DFT results

formula, symmetry, case, functional, electron-phonon resistivity at 300 K [μΩ cm]
Ta-Ti-Ru compound TaTi2Ru, "P4/mmm, #123", -, r2SCAN, 30.2
Pd-Sn compound PdSn, "P63/mmc, #194", with the lattice vectors of AuSn, r2SCAN, 16.1
magnesium lanthanum nickel germanide MgLaNi2Ge2, "P-3m1, #164", with the lattice vectors of MgLaNi2Si2, PBEsol, 52.4
calcium zinc gallium silicide CaZn2GaSi, "I-4m2, #119", -, r2SCAN, 15.7
Ta3Ti3CN2, P3m1, -, r2SCAN, 53.1
V-In compound V2In, "I4/mmm, #139", -, PBEsol, 16.3
Nb4SnC2P, "P-6m2, #187", with the lattice vectors of Nb4GaC2P, PBEsol, 18.4
Zn-Ir-Sn compound ZnIr2Sn2, "P-3m1, #164", -, PBEsol, 17.9
half-Heusler MgNiSb, -, -, r2SCAN, 8.6
CaLaIrCu, Amm2, -, r2SCAN, 26.6
Mo-W-Al compound MoWAl, "I4mm, #107", -, PBEsol, 44.3
Pt-Al compound PtAl7, "Fm-3m, #225", -, PBEsol, 10.7